DFT results

| Compound | Symmetry | System | Functional | Result |
|---|---|---|---|---|
| KBiMnCl6 | P-31c, trigonal | - | HSE06 | computed band gap 4.74 eV |
| MgCuAgAu | P4/nmm | - | r²SCAN | reflectance (450 nm) 47 %; reflectance (550 nm) 82 %; reflectance (633 nm) 88 %; reflectance (650 nm) 89 % |
| La2Mg6Ag3 | P-62m, hexagonal | - | r²SCAN | nearest neighbours (Mg–Ag) 2.69 Å; nearest neighbours (La–Ag) 3.42 Å |
| AgCrSe2 (silver chromium diselenide) | R-3m, rhombohedral | - | r²SCAN | mean electron effective mass 0.61 electron masses |
| V12Sn3As | Pmmm, orthorhombic | - | r²SCAN | largest spin moment within a sphere 1.12 μB; best other order less best altermagnet -11 meV per magnetic atom |
| Cr3SnS8 | R-3m, rhombohedral | - | r²SCAN | states at the Fermi level per eV per atom of its element (Cr 3d) 0.70; states at the Fermi level per eV per atom of its element (Sn 5s) 0.006; states at the Fermi level per eV per atom of its element (Sn 5p) 0.044; states at the Fermi level per eV per atom of its element (S 3p) 0.54 |
| ZrSb4O12 | I4/mmm | - | r²SCAN | electrons per atom (filled shells, Zr 4d) 1.6; band centre from the valence band top (filled shells, Zr 4d) -3.65 eV; electrons per atom (filled shells, Sb 5s) 0.6; band centre from the valence band top (filled shells, Sb 5s) -8.39 eV; electrons per atom (filled shells, Sb 5p) 1.0; band centre from the valence band top (filled shells, Sb 5p) -5.03 eV |
| Sr3Mn2RuO9 | P-3m1, trigonal | - | r2SCAN+U | unscreened plasma energy of free electrons 2.37 eV; lowest plasmon 1.17 eV; width of clear window above plasmon 0.00 eV; sunlight absorbed by an opaque piece 72 %; daylight through a 10 nm film 63 %; width of hyperbolic range 0.00 eV |
| La2MgNi2 | Cmmm, orthorhombic | - | r²SCAN | states at the Fermi level 0.77 per eV per atom |
| Hf2ZrPtAu2Al3 | Amm2 | - | r²SCAN | elastic constant (C44) 68.7 GPa; elastic constant (C55) 105 GPa; elastic constant (C66) 104 GPa |
| Ga3Al5 | Fmmm, orthorhombic | - | r²SCAN | bulk modulus 78 GPa |
| MgPt7Sb2P2 | I4/mmm, tetragonal | - | r²SCAN | permittivity at 633 nm (ε1) 1.7; permittivity at 633 nm (ε2) 32 |
| Ba2IrAuC | P4/mmm | - | r²SCAN | computed band gap 0.00 eV |
| YPt6B2 | P6/mmm | - | r²SCAN | permittivity at 633 nm (ε1) 1.5; permittivity at 633 nm (ε2) 17 |
| NaTl4Np3O12 | I4/mmm, tetragonal | - | r2SCAN+U | computed band gap 1.11 eV |
| SrIr2 | P63/mmc, hexagonal | 193Ir Mössbauer spectroscopy | r²SCAN | mean isomer shift against Ir metal 1.14 mm/s |
| La6CoRhIr2 | R3, rhombohedral | - | r²SCAN | wavelength (dip in reflectance) 430 nm; reflectance (dip in reflectance) 47 % |
| Ru2Zn6Ga | C2/m, monoclinic | - | r²SCAN | electrons per atom (filled shells, Ru 4d) 7.9; band centre from the Fermi level (filled shells, Ru 4d) -2.24 eV; electrons per atom (filled shells, Zn 3d) 10; band centre from the Fermi level (filled shells, Zn 3d) -7.71 eV; electrons per atom (filled shells, Ga 4s) 1.3; band centre from the Fermi level (filled shells, Ga 4s) -7.49 eV |
| Na3La3SnS8 | R-3m, rhombohedral | - | r2SCAN+rVV10 | mean Bader basin volume (Na) 9.4 Å³; mean Bader basin volume (La) 21.4 Å³; mean Bader basin volume (Sn) 15.2 Å³; mean Bader basin volume (S) 34.3 Å³ |
| rhombohedral GST124 | - | - | GW (G0W0@r2SCAN) | computed least direct gap 0.57 eV; quasiparticle weight at valence top 0.76; quasiparticle weight at conduction bottom 0.76 |
| Y2Fe5Si4 | Fmmm | - | r²SCAN | electrons per atom (filled shells, Y 4d) 2.2; band centre from the Fermi level (filled shells, Y 4d) -2.51 eV; electrons per atom (filled shells, Fe 3d) 6.9; band centre from the Fermi level (filled shells, Fe 3d) -2.54 eV; electrons per atom (filled shells, Si 3p) 3.1; band centre from the Fermi level (filled shells, Si 3p) -3.65 eV |
| CaLaPtAg | Amm2, orthorhombic | - | r²SCAN | states at Fermi level with spin-orbit coupling 0.65 per eV per atom |
| K3NpMo2O10 | P-1, triclinic | - | r²SCAN | elastic constant (C11) 58.5 GPa; elastic constant (C12) 16.3 GPa; elastic constant (C13) 19.7 GPa; elastic constant (C22) 49.6 GPa; elastic constant (C23) 16.8 GPa; elastic constant (C33) 67.3 GPa |
| Sr2BeHfS5 | Cmc21, orthorhombic | - | r²SCAN | electrons per atom (filled shells, Hf 5d) 2.5; electrons per atom (filled shells, S 3p) 5.0; band centre from the valence band top (filled shells, S 3p) -2.07 eV |